First-principles data

vdW-DF2 gives Ru(EtCp)2 adsorbed on bare TiN(100) (coverage 0.86 per nm², intact) (remark: the same calculation in r2SCAN+rVV10 missed its lab check) a ΔE_ads (negative means binding) of -0.75 eV. rev-vdW-DF2//r2SCAN+rVV10 gives octafluorocyclobutane adsorbed on amorphous SiO2 with 4.1 OH per nm² (coverage 0.69 × 10¹⁴ cm⁻², molecular state) (remark: the same calculation in r2SCAN+rVV10 missed its lab check; one small patch, and a learned potential made the glass; the surface is metastable, as it has a lower form) a ΔE_ads (negative means binding) of -0.47 eV. r2SCAN+rVV10//rev-vdW-DF2 gives cyclo[C(CH2CH3)CH2CH2CH2CH] adsorbed on Si-terminated CoSi2(111) (remark: the same calculation in rev-vdW-DF2 missed its lab check) a binding energy to the surface (negative if bound) of -0.76 eV and a formation energy relative to CH4(g) and H2(g) of 5.90 eV. optB88-vdW//rev-vdW-DF2 predicts that BBr3 adsorbed on Mo(110) (remark: the same calculation in rev-vdW-DF2 missed its lab check; some starts fell apart, so it may be short-lived) has a binding energy to the surface (negative if bound) of -0.89 eV and a formation energy w.r.t. HBr(g) + BH3(g) + H2(g) of -2.99 eV. RPBE-D3//r2SCAN+rVV10 predicts that SiH2(NHtBu)2 adsorbed on amorphous Al2O3 with 7.2 F per nm² (coverage 0.45 per nm², intact) (remark: not checked against measurements; one small patch, and a learned potential made the glass; the surface is metastable, as it has a lower form; a bond of the surface opens) has a ΔE_ads (negative means binding) of -1.98 eV. optB88-vdW//rev-vdW-DF2 gives C2H6 adsorbed on Ru(0001) (remark: the same calculation in rev-vdW-DF2 missed its lab check) a binding energy to the surface (negative if bound) of -0.32 eV and a formation energy relative to CH4(g) and H2(g) of 0.40 eV. RPBE-D3//r2SCAN+rVV10 gives NH3 adsorbed on Si(100)-(2×1), with one Br on each dimer atom (coverage 0.85 per nm², intact) (remark: not checked against measurements) a ΔE_ads (negative means binding) of -0.18 eV. rev-vdW-DF2//r2SCAN+rVV10 predicts that GeH4 adsorbed on fluorinated monoclinic HfO2(001) with 7.6 bridging F per nm² (coverage 0.95 × 10¹⁴ cm⁻², molecular state) (remark: not checked against measurements; one of several forms of this termination; the surface is metastable, as it has a lower form) has a ΔE_ads (negative means binding) of -0.35 eV. vdW-DF2 gives Ni(PF3)4 on unpassivated, bare Cu(111) (coverage 1.14 × 10¹⁴ cm⁻², molecular state) (remark: the same calculation in r2SCAN+rVV10 missed its lab check; at best metastable, as a reacted form is lower in r2SCAN+rVV10) a ΔE_ads (negative means binding) of -0.53 eV. r2SCAN+rVV10//rev-vdW-DF2 predicts that CHCNH2/Co(0001) (remark: the same calculation in rev-vdW-DF2 missed its lab check) has a binding energy to the surface (negative if bound) of -3.29 eV and a formation energy w.r.t. CH4(g) + NH3(g) + H2(g) of 2.30 eV. rev-vdW-DF2 predicts that WOCl4/W(110) (remark: this method missed its lab check; some starts fell apart, so it may be short-lived) has a binding energy to the surface (negative if bound) of -4.74 eV and an E_f (vs. W(s), HCl(g), H2O(g), H2(g)) of -6.07 eV. HSE06-D3//r2SCAN+rVV10 predicts that SiH3(NMe2) adsorbed on bare Ge(100), with buckled dimers (p(2×2)) (coverage 0.78 per nm², intact) (remark: the same calculation in r2SCAN+rVV10 missed its lab check) has a ΔE_ads (negative means binding) of -1.55 eV.